ordered Ge0.5Si0.5C (P-4m2, No. 115), -2% biaxial strain in the (100) plane; DFT-PBEsol; c-axis lattice parameter: 4.363 Å; mass per unit volume: 4.829 g/cc; avg. NN distance rNN: 1.889 Å; shortest Ge nearest-neighbour distance: 1.937 Å; largest Ge–ligand distance in the first coordination shell: 1.953 Å; lattice strain perpendicular to the (100) planes: 0.751 %